Simulation summary

formula & system & functional & result \\
\hline
aluminum nitride & B-on-Al substitution paired with a Mg-on-Al substitution, charge 0, spin 1/2, about Cs symmetry, nucleus: N with 3 Al at 1.89 to 1.90 Å, with the most spin & HSE & isotropic ¹⁴N hfcc 25.0 MHz; axial part b of the ¹⁴N hyperfine interaction (A∥ = a$_{iso}$ + 2b) 37.2 MHz; ¹⁴N nuclear quadrupole coupling constant 5.79 MHz; electric field gradient asymmetry parameter 0.04; net unpaired spin inside the atomic Voronoi polyhedron 0.823 electrons; l = 0 projected spin population in the atom's PAW sphere 0.019 electrons \\
gallium nitride & Li-on-Ga substitution paired with a Mg-on-Ga substitution, charge -1, spin 1, about Cs symmetry, nucleus: N with 3 Ga at 1.96 Å and 1 Li at 2.27 Å, 3.55 Å from the atom with the most spin & PBEsol on HSE06 geometries & isotropic ¹⁴N hfcc 6.88 MHz; axial part b of the ¹⁴N hyperfine interaction (A∥ = a$_{iso}$ + 2b) 10.9 MHz; ¹⁴N nuclear quadrupole coupling constant 1.62 MHz; net unpaired spin inside the atomic Voronoi polyhedron 0.486 electrons \\
c-boron nitride & Ni-on-B substitution, charge 0, spin 3/2, about Td symmetry, nucleus: N with 4 B at 1.55 to 1.57 Å, 3.97 Å from the atom with the most spin, mean of 12 alike & DD-PBE0 on HSE06 geometries & isotropic ¹⁴N hfcc 1.35 MHz; axial part b of the ¹⁴N hyperfine interaction (A∥ = a$_{iso}$ + 2b) 0.36 MHz; ¹⁴N nuclear quadrupole coupling constant -0.26 MHz; net unpaired spin inside the atomic Voronoi polyhedron 0.015 electrons \\